First-principles data

At the transition-state theory on r²SCAN+rVV10 (no better than guessing on published processes) level, the initial uptake of dichlorobis(cyclopentadienyl)hafnium after the inhibitor bis(dimethylamino)dimethylsilane (100 Pa; a layer with a one-molecule gap in each cell wherever it stays) on bare ruthenium(0001) versus amorphous HfO2, OH coverage 6.7 nm⁻² (precursor partial pressure 10 Pa) (remark: this method missed its lab check on sticking probabilities; first steps on ideal surfaces, not a film's selectivity; one patch of a glass that a learned potential made; the limits are for a further step that takes 1 s or no time; this approach missed its lab check on selectivity; uptake on HfO2 is rough; uptake on Ru(0001) is rough) shows a lower bound on the base-10 logarithm of the uptake rate on Ru(0001) relative to HfO2 at 150 °C of -4.0, a lower bound on the base-10 logarithm of the uptake rate on Ru(0001) relative to HfO2 at 250 °C of -1.0, a lower bound on the base-10 logarithm of the uptake rate on Ru(0001) relative to HfO2 at 350 °C of -3.1, an upper bound for the uptake rate on Ru(0001) relative to that on HfO2, as log10, at 150 °C of 6.1, an upper bound for the uptake rate on Ru(0001) relative to that on HfO2, as log10, at 250 °C of 5.8 and an upper bound for the uptake rate on Ru(0001) relative to that on HfO2, as log10, at 350 °C of 5.3.